First-principles data

With DFT-HSE06, we obtain for Zn3CdGa2N2O4 (space group P1) a formation energy referenced to the Cmc21 phases of Zn2GaNO2 and Cd2GaNO2 of 9.192 meV atom⁻¹.